Task: estimate the r²SCAN ΔSCF on r²SCAN+rVV10 geometries result for a surface W atom (bonded to 10 W, and to 2 C and Ru of the adsorbate; level with the adsorbate-free surface's top heavy atom) beside the adsorbed product of the step Ru(dmbd)(CO)3 → Ru(dmbd)(CO)2* + CO* (dmbd = 2,3-dimethylbutadiene) on bare W(110) slab (surface coverage 0.88 nm⁻²) (remark: its lab check passed, but had no case like this; the product may have lower forms).
Answer: core-level W 4f7/2 binding energy (from the Fermi level, calibrated to one measured line) 31.22 eV, core-level W 4f7/2 binding-energy shift (relative to the substrate's own line) -0.17 eV, initial-state part of the W 4f7/2 shift (relative to the substrate's own line) -0.13 eV and final-state (screening) part of the W 4f7/2 shift (relative to the substrate's own line) -0.04 eV